DFT results

formula  symmetry  system  method  remark  result
Si(100)-(2×1), with one NH2 and one H on each dimer, and every NH2 on the same side of the row  -  gain peak (mostly the N-H stretch of weakly hydrogen-bonded NH bonded to Mo and Si) in the infrared difference spectrum (after less before, reacting groups only, field normal to the surface, 20 cm-1 line width) of the step N-H* + MoO2Cl2 → N-MoO2Cl* + HCl, 1.2 nm² cell  r2SCAN+rVV10  not checked against measurements; this method's intensities are noisy on Si and Ge, and weak ones by twofold or more; the product may have lower forms  height-matched single-line IR intensity gained per simulation cell 7.9 km/mol
amorphous HfO2 with 6.7 OH per 100 Å² of surface  -  reaction O-H* + Ru(tmm)(CO)3 → O-Ru(CO)3(tmm·H)* (Ru(tmm)(CO)3 = tricarbonyl(trimethylenemethane)ruthenium) at a full inhibitor layer of (dimethylamino)trimethylsilane (bound by SiMe3(NMe2) + H* → SiC3H9* + C2H7N; 2.5 per nm²), in-plane cell area 1.19 nm²  r2SCAN+rVV10  not checked against measurements; one patch of a glass that a learned potential made  reaction energy from the separated reactants to the adsorbed products 0.47 eV
amorphous multicomponent oxide with In, Ga and Zn cations in a mole ratio of 2:2:1  -  O atom (of a hydroxyl; neighbours Ga at 1.83 Å (which has 4 O), In at 2.18 Å (5 O); H at 0.986 Å; 0.99 Å from the defect) at interstitial H (charge +1; as a hydroxyl; nearest metals Ga at 2.3 Å, Ga at 2.5 Å, Zn at 2.6 Å, In at 2.7 Å and Zn at 3.2 Å)  r²SCAN  such values missed their lab check; a learned potential made the glass  electric quadrupole coupling constant C_Q of the O-17 nucleus 6.05 MHz; quadrupolar asymmetry parameter ηQ 0.77
β-gallium(III) oxide  -  vacancy–C complex (V_O–C_O), charge state +2, on 3-fold and 4-fold coordinated O sites, C1 symmetry  RPBE at r2SCAN's lattice  the structure may be metastable in r2SCAN  bond length r(C–O) in the defect centre 1.553 angstrom
the gas-phase reaction [AlCl2(OH)]2 → 2 AlCl2(OH)  -  -  a collision-limit estimate on ωB97M-V//PBE0-D3(BJ)  not checked against measurements  log10 of the upper-bound first-order rate constant (s⁻¹) in the high-pressure limit at 200 °C -8.8; log10 of the upper-bound first-order rate constant (s⁻¹) in the high-pressure limit at 300 °C -3.7; log10 of the upper-bound first-order rate constant (s⁻¹) in the high-pressure limit at 400 °C -0.1
one Ga atom on free-standing monolayer 1T-TiS2 with two S vacancies, one in each face and as close as they can be  -  where it lands, in a periodic sheet of 46 atoms  r2SCAN+rVV10  -  work function on the adatom side of the sheet 5.15 eV
Sn-doped InAs (F-43m, 6.25% of In sites substituted, 1.1×10²¹ cm⁻³)  -  r2SCAN+rVV10-optimized lattice of the undoped material, ordered uncharged dopants  r²SCAN  the same calculation in HSE06 missed its lab check  Δm*_opt/m*_opt due to SOC (rigid-band undoped host, same electron count) 0.0 %
clean Si-Co-Si trilayer-terminated CoSi2(111)  -  surface Si atom (bonded to 3 Co and 3 Si, and to O of the adsorbate; 0.1 Å below the adsorbate-free surface's top heavy atom) beside intact adsorbed EtOH, coverage = 0.91/nm2  r2SCAN on r2SCAN+rVV10 geometries  -  initial-state Bader charge of Si (no core hole) 0.88 e; QTAIM charge of Si in the presence of the core hole, including the hole's charge 0.04 e
N_ad on Ni(111)  -  -  optB88-vdW//rev-vdW-DF2  the same calculation in rev-vdW-DF2 missed its lab check  ΔE_form (ref. NH3(g) and H2(g)) 0.55 eV
gaseous ScH2  -  name: scandium dihydride  ωB97M-V//ωB97X-D3(BJ)  -  weight of Sc-centered 4s orbitals in the vertical-ionization hole orbital 41 %; weight of Sc-centered 3d orbitals in the vertical-ionization hole orbital 40 %; portion of the vertically ionised orbital falling outside the shells occupied in the free atoms 19 %; hole-orbital RMS radius (vertical ionisation) 1.6 angstrom
Pca21-phase Hf0.5Zr0.5O2 with scandium on 6.25% of its cation sites, 1.56% of its O sites vacant to compensate and a further 1.56% vacant without compensation  -  fully relaxed at zero stress, one Hf15Zr15Sc2O62 special quasirandom structure, uniform switching path that exchanges the polar and spacer layers  PBEsol  not checked against measurements  end-point energy difference of the switching path (final minus initial) at fixed dopant arrangement 18.3 meV per formula unit; spontaneous polarisation along c, taken as half the switched charge 49.1 μC cm⁻²
Ru/o-Hf0.5Zr0.5O2/Ru stack in short circuit ((111)-oriented Pca2_1 film, (0001)-oriented metal)  -  6 cation planes thick, ordered alloy, hcp Ru strained to fit the film, abrupt single-domain model, polarization counted from cubic fluorite, with Si in place of all the outermost cations at its top interface, at the bottom electrode  r2SCAN+rVV10  this method missed its lab check; includes any change in the interface's bonding  ΔΦB for electrons (P away from electrode − P toward electrode) -0.13 eV; Φn(P away from electrode) − Φn(P toward electrode), scaled to a thick film -0.11 eV; eff. screening length -0.015 angstrom
orthorhombic (oIII, Pca2_1) ZrO2 with 3.12% of its oxygen sites left vacant without charge compensation  -  epitaxial (111) film, in-plane biaxial strain of +2%, Zr32O62 supercell  r2SCAN+rVV10  -  density 5.876 g/cm³; effective phonon frequency of the polar modes 291 cm^-1
adsorbate-free Cu (111) facet  -  S atom (in O2S; bonded to 2 O) of reacted SO2Cl2 (split into O2S (on Cu) and 2 × Cl (on Cu)), coverage = 1.14/nm2  RPBE ΔSCF on r2SCAN+rVV10 geometries  its lab check passed, but had no case like this; other products may be lower  S 2p3/2 core-level binding energy relative to EF (calibrated against one experimental peak) 163.72 eV
the aqueous reaction CH3COOH + Ga(OH)2(NHGa(OH)2(H2O))(H2O) → Ga(OH)2(OC(O)(CH3))(H2O) + Ga(OH)2(NH2)(H2O)  -  undissociated molecules at 1 mol/L in pure water, no explicit solvent  ωB97M-V/C-PCM//B3LYP-D4  checked against only a few measurements  ΔrG(25 °C) -23.4 kJ/mol
amorphous multicomponent oxide with In, Ga and Zn cations in a mole ratio of 2:3:1  -  O atom (bonded to 2 In and 1 Ga at 1.86 to 2.29 Å), quenched sample no. 1, free of defects  r²SCAN  such values missed their lab check; a learned potential made the glass  electric quadrupole coupling constant C_Q of the O-17 nucleus 4.92 MHz; quadrupolar asymmetry parameter ηQ 0.64
reaction W((CH3)3CN)2(N(CH3)2)2* + H* → W((CH3)3CN)2(N(CH3)2)* + HN(CH3)2* on W(110)  -  -  optB88-vdW//rev-vdW-DF2  this method puts whole depositions too far uphill  ΔE of reaction with adsorbates at infinite separation -0.19 eV
polar orthorhombic (Pca21) HfO2 with La on 6.25% of the cation sites and Mo on 3.12% of the cation sites  -  stress-free, one quasi-random Hf29La2MoO64 cell  HSE06  not checked against measurements  calculated electronic band gap (counting any defect levels) 3.45 eV
amorphous In-Ga-Zn oxide (In:Ga:Zn = 2:1:2)  -  Zn atom (bonded to 3 O; to 4 O without the defect; 2.55 Å from the defect) at an O vacancy holding one H (charge +1; as H on metal; the missing O was bonded to 2 In and 2 Zn; nearest metals In at 2.1 Å, In at 2.3 Å, Zn at 2.5 Å, Zn at 3.1 Å and In at 3.7 Å)  r²SCAN  such values missed their lab check; a learned potential made the glass; the sign means little, as η is near 1  ⁶⁷Zn quadrupole coupling C_Q (eQV_zz/h) 43.6 MHz; quadrupolar asymmetry parameter ηQ 0.99
the reaction CH2CH2I* → C2H4* + I* on Rh(111)  -  -  harmonic transition-state theory on optB88-vdW//rev-vdW-DF2  the same calculation in rev-vdW-DF2 missed its lab check on barriers; no saddle, as the path falls straight to the products; a reactant or product has no intact minimum  log10 of the reverse rate constant in s⁻¹ at 300 °C, per site at unit coverages -0.3
isolated neutral Ar–Hg atom pair  -  lowest electronic state found, relative to the separated-atom limit  scalar-relativistic Hartree-Fock  not checked against measurements  interaction energy ΔE_int at 0.3 Å 8349.3 eV; interaction energy ΔE_int at 0.35 Å 5631.6 eV; interaction energy ΔE_int at 0.4 Å 3909.3 eV; interaction energy ΔE_int at 0.45 Å 2776.5 eV; interaction energy ΔE_int at 0.5 Å 2021.3 eV; interaction energy ΔE_int at 0.6 Å 1147.2 eV
isolated neutral P–As atom pair  -  lowest electronic state found, relative to the separated-atom limit  scalar-relativistic LDA  not checked against measurements  interaction energy ΔE_int at 1.1 Å 50.35 eV; interaction energy ΔE_int at 1.2 Å 31.11 eV; interaction energy ΔE_int at 1.3 Å 17.73 eV; interaction energy ΔE_int at 1.4 Å 8.608 eV; interaction energy ΔE_int at 1.5 Å 2.561 eV; interaction energy ΔE_int at 1.6 Å -1.303 eV
InP (space group F-43m) doped with 7.3×10²⁰ cm⁻³ O occupying 3.7% of the P sublattice  -  periodic dopant array, charge state q = 0, cell fixed to the undoped r2SCAN+rVV10 lattice, no SOC  LAK on r2SCAN geometries  not checked against measurements; its carriers are neither clearly free nor bound  calculated in-gap impurity band centroid above the valence band edge 1.25 eV; calculated lower edge of the impurity band (IB) in the bandgap relative to EV 0.45 eV; calculated upper limit of the impurity-induced band of gap states above the valence band maximum (VBM) 1.56 eV; fractional occupation of the impurity band in the band gap 50 %; projection of the in-gap impurity band onto the O atom 7 %; fraction of the in-gap impurity band localized on the nearest neighbors of O 43 %
amorphous SiO2 with 4.1 OH per 100 Å² of surface  -  reaction [C8H11O2Si]* + Ru(tmm)(CO)3 → [C8H11O2Si]Ru(tmm)(CO)2* + CO (Ru(tmm)(CO)3 = tricarbonyl(trimethylenemethane)ruthenium) at a full inhibitor layer of trimethoxy(phenyl)silane (bound by SiPh(OMe)3 + H* → SiC8H11O2* + CH4O; 2.1 per nm²), cell footprint 1.45 nm², gas pressure set to 10 Pa  transition-state theory on r2SCAN+rVV10  not checked against measurements; an unconfirmed saddle; one patch of a glass that a learned potential made; the slab has a lower form; with estimated vibrations  base-10 logarithm of the per-site net rate in s⁻¹ at 150 °C, assuming no competing reactions -15.6; base-10 logarithm of the per-site net rate in s⁻¹ at 250 °C, assuming no competing reactions -13.0; base-10 logarithm of the per-site net rate in s⁻¹ at 350 °C, assuming no competing reactions -11.2
NH3-assisted hydrolysis of the Si–H bond of the silicon cluster model Si(SiH3)3-H in aqueous solution  -  microsolvated by 3 extra waters, 1 mol/L etchant, associative route  LC-ωPBE-D3(BJ)/SMD//B3LYP-D4  this method missed its lab check  G(reactant complex) − G(separated reactants) at 25 °C 28.0 kJ/mol; Gibbs energy of activation for TS1 measured from the separated reactants (Si-O formation and H transfer, 25 °C) 83.3 kJ/mol; free energy of the adduct intermediate relative to the isolated reactants at 25 °C 75.3 kJ/mol; Gibbs free energy of TS2 (Si–H cleavage and 2 H transfers) relative to the separated reactants at 25 °C 105.1 kJ/mol; Gibbs free energy of the product complex relative to the separated reactants at 25 °C -18.2 kJ/mol
t-HfO2:Sr (P42/nmc) with 3.12% Sr on the cation sublattice and 1.56% charge-compensating V_O on the O sublattice  -  stress-free, Hf31SrO63 SQS supercell, one configuration  LDA  not checked against measurements; the tetragonal cell is distorted, and is tetragonal only on average  short lattice constant of the pseudocubic cell 5.038 angstrom; second-longest pseudocubic lattice parameter 5.039 angstrom; longest pseudocubic axis 5.114 angstrom
Ca2Pd3Ge  R-3m  -  r2SCAN+SOC  not checked against measurements  a-axis Drude plasma energy squared 11.8 eV²; squared Drude plasma frequency (ħω_p)² along c 27.3 eV²
N impurity replacing O at the 180° DW on (010) in the polar o-phase (Pca2_1) of Hf0.5Zr0.5O2  -  with the tetragonal pattern kept and the polar layers in register, cations ordered in planes that alternate along c, at -2% biaxial strain across the polar axis, charge -1, defect at (0.25, 0.75, 0.25) of the non-polar parent's cell, 3-fold O site, one defect per 53 Å² of wall  HSE06 on r2SCAN+rVV10 geometries  not checked against measurements; the periodic cell distorts the wall's potential step; a lower state, in which the wall leaves or distant rows reverse, isn't counted; uncorrected for its images' field, which can attract the wall  defect binding energy at the domain wall, where positive values favour binding 0.473 eV
amorphous Al2O3 with 7.2 OH per 100 Å² of surface  -  inhibitor layer of FC6H4NH2 (bound by FC6H4NH2 + OH* → C6H5NF* + H2O), 1.11 nm² supercell, coverage of 0.9 molecules/nm²  r2SCAN+rVV10  one patch of a glass that a learned potential made; the slab has a lower form  highest occupied Kohn-Sham eigenvalue of the slab, measured from the vacuum level -4.81 eV; slab CBM vs. vacuum -2.25 eV
the gas-phase reaction TeHCl → TeH + Cl  -  -  PBE0-D3(BJ)  -  length of the Te-Cl bond to the dissociating ligand before dissociation 2.332 angstrom; total Wiberg-Mayer bond order to the leaving ligand 0.90; relaxed force constant of the dissociating bond 238 N/m; net Bader charge on the leaving group in the reactant -0.46 e; bond snapping energy (electronic, unrelaxed fragments) 277 kJ/mol
the gas-phase dissociative ionization e⁻ + MnI(CO)4 → MnI(CO)3⁺ + CO + 2 e⁻  -  -  r2SCAN-D4//ωB97X-D3(BJ)  not checked against measurements  thermochemical reaction threshold ΔE(0 K) 9.60 eV
adsorbate-free Ru (0001) facet  -  F atom (bonded to 3 Ru of the surface; one of 2 alike) of reacted XeF2 (split into Xe (on Ru) and 2 × F (on Ru)), coverage = 0.99/nm2  PBEsol ΔSCF on r2SCAN+rVV10 geometries  its lab check passed, but had no case like this; other products may be lower  F 1s core-level binding energy relative to EF (calibrated against one experimental peak) 683.29 eV